1. Ta3V7FeAl [P3m1], on the lattice of Ta3Mn7FeAl: DFT-r2SCAN ⟨dNN⟩ 2.508 angstrom, average distance from the V site to the atoms in its nearest-neighbour shell 2.558 angstrom
2. orthorhombic SeO2 [Pmc21], +1% (010) biaxial strain: CHGNet 0.3.0+D3(BJ) (machine-learned potential) (remark: doubtful: it relaxed to a cell whose proportions differ from the given one's by over 8%) E_strained − E_unstrained 1.068 meV atom⁻¹, average in-plane stress (tensile positive) 0.562 GPa
3. cubic NiV [Pm-3m]: DFT-PBEsol ΔHf 0.02 eV/atom
4. orthorhombic CoZr5 [Cmmm]: DFT-HSE06 D(E) averaged from about 0.2 eV below to about 0.2 eV above EF 0.875 states/eV per atom